When a Pd dopant on a Ge site (PdGe) in GeSi3 in P-4m2 (an ordered alloy) is calculated with r2SCAN (remark: may be far off, from a poor partition), the Bader charge of the Pd atom in charge state +1 is -0.97 e, the Bader charge of the Pd atom in charge state 0 is -1.02 e and the Bader charge of the Pd atom in charge state -1 is -1.07 e.

When Pd on Si's site in diamond cubic Si in Fd-3m is calculated with r2SCAN (remark: may be far off, from a poor partition), the Bader charge of the Pd atom in charge state 0 is -1.02 e and the Bader charge of the Pd atom in charge state -1 is -1.19 e.

When Pd on Zr's site in ZrO2 in Pca21 is calculated with r2SCAN, the Bader charge of the Pd atom in charge state +1 is 1.56 e, the Bader charge of the Pd atom in charge state 0 is 1.50 e, the Bader charge of the Pd atom in charge state -1 is 1.29 e, the Bader charge of the Pd atom in charge state -3 is 0.63 e and the Bader charge of the Pd atom in charge state -4 is 0.14 e.

When a Pd dopant on a Si site (PdSi) in α-silicon nitride in P31c (on the 6c site with 4 N neighbours at a mean 1.74 Å) is calculated with r2SCAN, the Bader charge of the Pd atom in charge state +2 is 1.23 e, the Bader charge of the Pd atom in charge state +1 is 1.16 e, the Bader charge of the Pd atom in charge state -3 is 0.29 e and the Bader charge of the Pd atom in charge state -4 is -0.15 e.

When a Pd dopant on an Y site (PdY) in cubic yttrium oxide in Ia-3 (on the 8a site with 6 O neighbours at a mean 2.28 Å) is calculated with r2SCAN, the Bader charge of the Pd atom in charge state +1 is 1.46 e, the Bader charge of the Pd atom in charge state 0 is 1.22 e, the Bader charge of the Pd atom in charge state -1 is 0.99 e, the Bader charge of the Pd atom in charge state -2 is 0.53 e and the Bader charge of the Pd atom in charge state -3 is -0.08 e.

We ran r2SCAN on a Pd interstitial defect (Pd_i) in sinoite (disilicon dinitride oxide) (remark: this charge state isn't settled) and found that its Bader charge of the Pd atom in charge state +2 is 0.74 e.